formula	system	method	remark	zero-point correction to the Gibbs free energy barrier at 25 °C [kJ mol⁻¹]	ΔH‡_thermal (25 °C, excl. ZPE) [kJ mol⁻¹]
oxidative attack of peracetic acid on the Ge–Si bond of GeH(SiH₃)₂–SiH₃ (a cluster mimicking SiGe) in aqueous medium	3 extra explicit waters, c(etchant) = 1 mol/L, oxidation in one step	ωB97M-V/SMD//B3LYP-D4	this method missed its lab check; ωB97M-V's barriers for Ge and SiGe are far above those from measured etch rates	-0.8	-0.8